Computed values

Calculations on a CuNa2PtSn2(10-1) slab (space group P21/m) with r²SCAN (remark: on (10−1), C next to Cu, O to Cu, Na and Sn) yield a r2SCAN E_act for CO2_ads dissociation of 1.02 eV, a r2SCAN activation energy for CO2 dissociation from the gas phase of 0.38 eV, an adsorption energy ΔE_ads of CO2 dissociated into neighboring fragments, calculated with r2SCAN of -0.13 eV and a transition-state (TS) energy for CO2 splitting at the r2SCAN level of 0.38 eV. Calculations on an In5Te(20-1) slab (space group Cm) with r²SCAN (remark: on the In side of (20−1), next to In) yield a r2SCAN E_act for CO2_ads dissociation of 1.34 eV, a r2SCAN activation energy for CO2 dissociation from the gas phase of 1.26 eV and a transition-state (TS) energy for CO2 splitting at the r2SCAN level of 1.26 eV. Calculations on the (100) surface of Ni3InN (space group Pm-3m) with r²SCAN (remark: on the NiIn side of (100), C next to Ni, O to In and Ni) yield a r2SCAN E_act for CO2_ads dissociation of 0.47 eV and an adsorption energy ΔE_ads of CO2 dissociated into neighboring fragments, calculated with r2SCAN of -0.17 eV. With r²SCAN, we obtain for an In2NSc2(0001) slab (space group R-3m) (remark: on (0001), nearest to In) a r2SCAN E_act for CO2_ads dissociation of 1.24 eV, a r2SCAN activation energy for CO2 dissociation from the gas phase of 1.18 eV, an adsorption energy ΔE_ads of CO2 dissociated into neighboring fragments, calculated with r2SCAN of 0.81 eV and a transition-state (TS) energy for CO2 splitting at the r2SCAN level of 1.18 eV.